Compound	System	Method	Length of the new Sb-Al bond in the product [Å]	Length of the new H-As bond in the product [Å]
clean AlAs(110) slab	reaction SbH3(g) → SbH2* + H* (dissociative adsorption; SbH2 goes to the Al atom and H to the As atom) at two bonded surface atoms (bare Al and bare As), A_cell = 1.36 nm²	r2SCAN+rVV10	2.68	1.56